Computed values

Formula & Symmetry & System & Functional & Remark & Result \\
\hline
alpha-Al₂O₃ & - & point defect In_{Al}, net charge 0 e & r2SCAN meta-GGA & such values missed their lab check & initial-state O 1s binding-energy shift from the perfect crystal (mean over 3 atoms 2.0 Å from the defect's centre) 0.15 eV; initial-state O 1s binding-energy shift from the perfect crystal (mean over 3 atoms 2.2 Å from the defect's centre) -0.08 eV; initial-state O 1s binding-energy shift from the perfect crystal (mean over 3 atoms 3.2 Å from the defect's centre) 0.06 eV; initial-state O 1s binding-energy shift from the perfect crystal (mean over 3 atoms 4.2 Å from the defect's centre) -0.12 eV; initial-state O 1s binding-energy shift from the perfect crystal (mean over 2 atoms 5.0 Å from the defect's centre) 0.11 eV \\
beta-Ga₂O₃ & - & point defect Sc_{Ga}, Ga site (6 × O, 1.94–2.07 Å), q = 0 & r2SCAN meta-GGA & such values missed their lab check & initial-state O 1s binding-energy shift from the perfect crystal (mean over 3 atoms 2.0 Å from the defect's centre) -0.18 eV; initial-state O 1s binding-energy shift from the perfect crystal (one atom 2.1 Å from the defect's centre) -0.23 eV; initial-state O 1s binding-energy shift from the perfect crystal (mean over 2 atoms 2.2 Å from the defect's centre) -0.18 eV; initial-state O 1s binding-energy shift from the perfect crystal (one atom 3.3 Å from the defect's centre) 0.10 eV; initial-state O 1s binding-energy shift from the perfect crystal (one atom 3.5 Å from the defect's centre) 0.04 eV \\
wurtzite ZnO & - & point defect Si_{Zn}, net charge +2 e & r2SCAN meta-GGA & such values missed their lab check & initial-state O 1s binding-energy shift from the perfect crystal (mean over 4 atoms 1.7 Å from the defect's centre) 1.71 eV; initial-state O 1s binding-energy shift from the perfect crystal (one atom 3.2 Å from the defect's centre) 0.84 eV \\
antiferrodistortive SrTiO₃ & - & (Hᵢ + V_{Sr}) complex, net charge -1 e & r2SCAN meta-GGA & such values missed their lab check & initial-state O 1s binding-energy shift from the perfect crystal (mean over 2 atoms 4.5 Å from the defect's centre) 0.24 eV; initial-state O 1s binding-energy shift from the perfect crystal (mean over 3 atoms 4.7 Å from the defect's centre) -0.10 eV; initial-state O 1s binding-energy shift from the perfect crystal (one atom 4.9 Å from the defect's centre) -0.10 eV \\
rutile GeO₂ & P4₂/mnm, no. 136 & (N_{O} + As_{Ge}) complex, net charge 0 e & r2SCAN meta-GGA & such values missed their lab check & initial-state O 1s binding-energy shift from the perfect crystal (one atom 2.0 Å from the defect's centre) 0.16 eV; initial-state O 1s binding-energy shift from the perfect crystal (mean over 2 atoms 2.1 Å from the defect's centre) 0.26 eV; initial-state Ge 2p binding-energy shift from the perfect crystal (one atom 2.2 Å from the defect's centre) -0.31 eV; initial-state O 1s binding-energy shift from the perfect crystal (one atom 2.2 Å from the defect's centre) 0.42 eV; initial-state Ge 2p binding-energy shift from the perfect crystal (one atom 2.5 Å from the defect's centre) -0.35 eV; initial-state O 1s binding-energy shift from the perfect crystal (one atom 2.8 Å from the defect's centre) 0.45 eV \\
quartz (SiO₂) & P3₂21, no. 154 & point defect Irᵢ, net charge -1 e & r2SCAN meta-GGA & such values missed their lab check & initial-state O 1s binding-energy shift from the perfect crystal (one atom 3.2 Å from the defect's centre) -0.77 eV; initial-state O 1s binding-energy shift from the perfect crystal (one atom 3.3 Å from the defect's centre, the 3rd highest in value of 3 sorts there) -1.42 eV; initial-state O 1s binding-energy shift from the perfect crystal (one atom 3.3 Å from the defect's centre, the 2nd highest in value of 3 sorts there) -1.31 eV; initial-state O 1s binding-energy shift from the perfect crystal (one atom 3.3 Å from the defect's centre, the highest in value of 3 sorts there) -0.79 eV; initial-state O 1s binding-energy shift from the perfect crystal (mean over 2 atoms 3.7 Å from the defect's centre) -1.52 eV \\
monoclinic InGaZnO₄ & P2/m, no. 10 & (V_{In} + Sn_{In}) complex, defect of net charge -2 at the In position 2.15–2.21 Å from 6 O atoms and the In position 2.17–2.23 Å from 6 O atoms, row-wise Ga/Zn order & r2SCAN meta-GGA & such values missed their lab check & initial-state O 1s binding-energy shift from the perfect crystal (one atom 3.6 Å from the defect's centre) -0.22 eV; initial-state O 1s binding-energy shift from the perfect crystal (one atom 3.8 Å from the defect's centre) -1.69 eV; initial-state O 1s binding-energy shift from the perfect crystal (one atom 3.9 Å from the defect's centre) -1.46 eV \\
zircon-type HfSiO₄ & - & point defect Sn_{Hf}, net charge 0 e & r2SCAN meta-GGA & such values missed their lab check & initial-state O 1s binding-energy shift from the perfect crystal (mean over 4 atoms 2.1 Å from the defect's centre) 0.23 eV; initial-state O 1s binding-energy shift from the perfect crystal (mean over 4 atoms 2.3 Å from the defect's centre) -0.02 eV \\
monoclinic ordered Hf₀.₅Zr₀.₅O₂ & Pc, no. 7 & (V_{Zr} + W_{Hf}) complex, ferroelectric orthorhombic phase with alternating (001) planes of Hf and Zr, q = -2 & r2SCAN meta-GGA & such values missed their lab check & initial-state O 1s binding-energy shift from the perfect crystal (one atom 0.9 Å from the defect's centre) 0.86 eV; initial-state O 1s binding-energy shift from the perfect crystal (one atom 2.1 Å from the defect's centre) -0.86 eV; initial-state O 1s binding-energy shift from the perfect crystal (one atom 2.2 Å from the defect's centre) 1.11 eV; initial-state O 1s binding-energy shift from the perfect crystal (one atom 2.6 Å from the defect's centre) 0.39 eV; initial-state O 1s binding-energy shift from the perfect crystal (one atom 2.7 Å from the defect's centre) 0.44 eV; initial-state O 1s binding-energy shift from the perfect crystal (one atom 2.9 Å from the defect's centre) -0.79 eV \\
rutile SnO2 & P42/mnm & Ga on Sn's site next to Nb on Sn's site, charge 0 & r2SCAN meta-GGA & such values missed their lab check & initial-state O 1s binding-energy shift from the perfect crystal (mean over 2 atoms 1.3 Å from the defect's centre) 0.25 eV; initial-state O 1s binding-energy shift from the perfect crystal (mean over 2 atoms 2.5 Å from the defect's centre) -0.17 eV; initial-state O 1s binding-energy shift from the perfect crystal (mean over 2 atoms 2.6 Å from the defect's centre) 0.24 eV; initial-state O 1s binding-energy shift from the perfect crystal (mean over 2 atoms 3.3 Å from the defect's centre) -0.34 eV; initial-state O 1s binding-energy shift from the perfect crystal (mean over 2 atoms 3.5 Å from the defect's centre) 0.03 eV; initial-state O 1s binding-energy shift from the perfect crystal (mean over 2 atoms 3.9 Å from the defect's centre) -0.02 eV \\
monoclinic HfO2 & P21/c & C on O's site next to S on O's site, charge -2, on the O site with 4 Hf at 2.14 to 2.25 Å and the O site with 3 Hf at 2.04 to 2.14 Å & r2SCAN meta-GGA & such values missed their lab check & initial-state O 1s binding-energy shift from the perfect crystal (one atom 2.3 Å from the defect's centre) -0.52 eV; initial-state O 1s binding-energy shift from the perfect crystal (one atom 3.1 Å from the defect's centre) -0.74 eV; initial-state O 1s binding-energy shift from the perfect crystal (mean over 2 atoms 3.7 Å from the defect's centre, the lower in value of 2 sorts there) -0.49 eV; initial-state O 1s binding-energy shift from the perfect crystal (one atom 3.7 Å from the defect's centre, the higher in value of 2 sorts there) -0.32 eV; initial-state O 1s binding-energy shift from the perfect crystal (one atom 4.0 Å from the defect's centre, the 3rd highest in value of 3 sorts there) -0.66 eV; initial-state O 1s binding-energy shift from the perfect crystal (one atom 4.0 Å from the defect's centre, the 2nd highest in value of 3 sorts there) -0.46 eV \\
monoclinic ZrO₂ & P2₁/c, no. 14 & (V_{O} + Ga_{Zr}) complex, O site (3 × Zr, 2.05–2.16 Å), q = +1 & r2SCAN meta-GGA & such values missed their lab check & initial-state O 1s binding-energy shift from the perfect crystal (one atom 1.6 Å from the defect's centre) 0.50 eV; initial-state O 1s binding-energy shift from the perfect crystal (one atom 1.8 Å from the defect's centre) 0.42 eV; initial-state O 1s binding-energy shift from the perfect crystal (one atom 2.1 Å from the defect's centre) 0.13 eV; initial-state O 1s binding-energy shift from the perfect crystal (one atom 2.6 Å from the defect's centre) -0.23 eV; initial-state O 1s binding-energy shift from the perfect crystal (one atom 3.0 Å from the defect's centre) 0.23 eV; initial-state O 1s binding-energy shift from the perfect crystal (one atom 3.1 Å from the defect's centre, the lower in value of 2 sorts there) -0.11 eV \\
rutile (TiO₂) & - & point defect Hᵢ, net charge +1 e & r2SCAN meta-GGA & such values missed their lab check & initial-state O 1s binding-energy shift from the perfect crystal (one atom 1.0 Å from the defect's centre) 0.74 eV; initial-state O 1s binding-energy shift from the perfect crystal (one atom 2.0 Å from the defect's centre) -0.04 eV; initial-state O 1s binding-energy shift from the perfect crystal (mean over 2 atoms 2.2 Å from the defect's centre) -0.04 eV; initial-state O 1s binding-energy shift from the perfect crystal (mean over 2 atoms 2.4 Å from the defect's centre) -0.04 eV; initial-state O 1s binding-energy shift from the perfect crystal (one atom 2.9 Å from the defect's centre) -0.03 eV; initial-state O 1s binding-energy shift from the perfect crystal (mean over 2 atoms 3.2 Å from the defect's centre) -0.02 eV \\
C-type Sc₂O₃ & - & (Hᵢ + V_{Sc}) complex, Sc site (6 × O, 2.08–2.16 Å), q = -2 & r2SCAN meta-GGA & such values missed their lab check & initial-state O 1s binding-energy shift from the perfect crystal (one atom 3.7 Å from the defect's centre) -0.31 eV \\
bixbyite In₂O₃ & - & (Oᵢ + Sn_{In}) complex, In site (6 × O, 2.13–2.23 Å), q = -1 & r2SCAN meta-GGA & such values missed their lab check & initial-state O 1s binding-energy shift from the perfect crystal (one atom 1.0 Å from the defect's centre) -1.51 eV; initial-state O 1s binding-energy shift from the perfect crystal (one atom 2.1 Å from the defect's centre, the 3rd highest in value of 3 sorts there) -0.79 eV; initial-state O 1s binding-energy shift from the perfect crystal (one atom 2.1 Å from the defect's centre, the 2nd highest in value of 3 sorts there) -0.72 eV; initial-state O 1s binding-energy shift from the perfect crystal (one atom 2.1 Å from the defect's centre, the highest in value of 3 sorts there) -0.35 eV; initial-state O 1s binding-energy shift from the perfect crystal (one atom 2.6 Å from the defect's centre) -0.02 eV; initial-state O 1s binding-energy shift from the perfect crystal (one atom 2.9 Å from the defect's centre) -0.10 eV \\
cubic Y₂O₃ & Ia3̄, no. 206 & (V_{Y} + F_{O}) complex, q = -2, Y site (6 × O, 2.28 Å) & r2SCAN meta-GGA & such values missed their lab check & initial-state O 1s binding-energy shift from the perfect crystal (one atom 3.7 Å from the defect's centre, the higher in value of 2 sorts there) -0.37 eV; initial-state O 1s binding-energy shift from the perfect crystal (one atom 3.9 Å from the defect's centre) -1.27 eV \\